Calculated properties

C₃Mo₂W [P-6m2, #187], P = 6 GPa | GGA-PBEsol (remark: without LO-TO splitting) | top zone-centre optical mode: 742 cm-1
GeSi5 [P3m1], +2.25% biaxial strain in the (0001) plane, other dimensions held | GGA-PBEsol (remark: without LO-TO splitting) | top zone-centre optical mode: 479 cm-1
TiAl₃ (titanium trialuminide) [I4/mmm, #139], in the VAl₃ lattice | PET-MAD-S 1.6 (machine-learned potential) (remark: without LO-TO splitting) | top zone-centre optical mode: 398 cm-1
Ge₅Si₄Sn [I-4m2, #119] | PET-OMAD-S (machine-learned potential) (remark: without LO-TO splitting) | top zone-centre optical mode: 390 cm-1